DFT results

Ag3 S1 Se3 Ta1 in R3m, No. 160 (+2% biaxial strain in the (11-20) plane) was studied in DFT (PBEsol), where its hole mass (harmonic mean over directions) equals 0.645 m_e, its energy relative to the unstrained cell equals 2.960 meV/atom and its mean in-plane stress, positive in tension equals 0.861 GPa.

SnGe3Se3Te in Pm (+2.25% shear strain between [010] and [100]) was studied in rev-vdW-DF2, where its hole mass (harmonic mean over directions) equals 0.346 m_e, its energy relative to the unstrained cell equals 1.443 meV/atom and its shear stress equals 0.796 GPa.

Within DFT (r2SCAN), Bi2 Cs2 Pt1 in Cmcm, No. 63 (remark: doubtful) is found to have a hole mass (harmonic mean over directions) of 1.141 m_e.

Within DFT (PBEsol), ZnGaAlS4 in I-4 (at 2 GPa) is found to have a hole mass (harmonic mean over directions) of 0.479 m_e.

Within TASK, ordered ZnS$_{0.625}$Se$_{0.25}$Te$_{0.125}$ in P3m1, No. 156 is found to have a hole mass (harmonic mean over directions) of 0.348 m_e and a median energy of the optical transitions of 7.293 eV.

Br7 Nb3 Te1 in P3m1, No. 156 was studied in r2SCAN+D3(BJ), where its hole mass (harmonic mean over directions) equals 3.745 m_e.

ordered Rb$_{1.5}$K$_{0.5}$CuAs in Pm, No. 6 (on the lattice of Rb3KCu2P2) was studied in hybrid DFT (HSE06) (remark: doubtful), where its hole mass (harmonic mean over directions) equals 1.931 m_e.

Within DFT (LDA), Cl8 Hg2 K2 Pd1 in C2/m, No. 12 (+3% biaxial strain in the (100) plane) (remark: doubtful: it relaxed to a cell whose proportions differ from the given one's by over 8%) is found to have a hole mass (harmonic mean over directions) of 1.541 m_e, an energy relative to the unstrained cell of 6.804 meV/atom and a mean in-plane stress, positive in tension of 1.521 GPa.